Calculated properties

With RPBE, we obtain for a single Rh adatom at a B-type step on Rh(111) with 50% Ni in the edge row, at every other site (remark: the same calculation in r2SCAN+rVV10 missed its lab check on barriers; functionals disagree on its spin; the slab's magnetism may be an artefact; the added element's arrangement is assumed) a hopping barrier along the step's foot of 0.483 eV, a Ehrlich-Schwoebel barrier by a hop (descent saddle less terrace saddle) of 0.366 eV and a Ehrlich-Schwoebel barrier by exchange (descent saddle less terrace saddle) of -0.021 eV.